RbSbO$_3$ (space group No. 148) (element: O) was studied in r²SCAN-L, where its mean shielding of ¹⁷O equals 21 ppm and its spread of ¹⁷O's shielding between its sites equals 0 ppm.